| compound | space group | case | method | remark | formation energy [eV] |
|---|---|---|---|---|---|
| In2STe2 | Cm | neutral S-on-Te antisite, 35-atom cell, from the pure elements | GGA-PBEsol | - | -0.40 |
| Sc<sub>4</sub>Pt<sub>2</sub>AgZn intermetallic | R-3m | neutral point defect Sc<sub>Pt</sub>, 32-atom cell, from the pure elements | optB88-vdW | doubtful: it includes the strain energy of another functional's geometry | 3.49 |